Compound & Symmetry & Case & Method & Remark & Result \\
\hline
ZrGa3 & I4/mmm, #139 & at the lattice parameters of TiGa3 & PBE & - & density of states within about 0.2 eV of the Fermi energy 0.270 states/eV per atom; mean magnitude of the group velocity on the Fermi surface 7.353 10⁵ m/s; directionally averaged bare plasma frequency 5.193 eV; ab-plane unscreened plasma frequency 5.328 eV; Drude plasma frequency for light polarized along c 4.912 eV; orientationally averaged ρλ figure of merit 14.80 10⁻¹⁶ Ω m² \\
GeSi3C3Sn & Pmm2 & -1.5% uniaxial strain along [100] & PBE+D3(BJ) & - & density of states within about 0.2 eV of the Fermi energy 0.160 states/eV per atom \\
VTaO4 & Cmmm, #65 & under 20 GPa & AM05 & - & density of states within about 0.2 eV of the Fermi energy 0.566 states/eV per atom; spin polarisation near the Fermi level 86.20 %; largest single-site spin moment (m_max) 1.426 μ_B \\
ZrCl3 & P63/mcm & +1.5% uniaxial strain along [1-100] & WC & doubtful & density of states within about 0.2 eV of the Fermi energy 0.406 states/eV per atom \\
Sr2MnFeO6 & P4/mmm & +1.6% biaxial strain in the (100) plane & PBEsol & - & density of states within about 0.2 eV of the Fermi energy 0.282 states/eV per atom; largest single-site spin moment (m_max) 2.886 μ_B; energy difference ΔE with respect to the unstrained lattice 5.472 meV atom⁻¹; half-trace of the in-plane stress tensor (compression negative) 5.229 GPa \\
ScBN2 & P4/mmm, #123 & - & PW91 & doubtful & density of states within about 0.2 eV of the Fermi energy 0.173 states/eV per atom \\
CoB & Pnma & -0.75% biaxial strain in the (001) plane & PBEsol & doubtful & density of states within about 0.2 eV of the Fermi energy 0.158 states/eV per atom \\
AuNi3Ag2Sn2 & Pmm2, #25 & - & r2SCAN & - & density of states within about 0.2 eV of the Fermi energy 0.513 states/eV per atom \\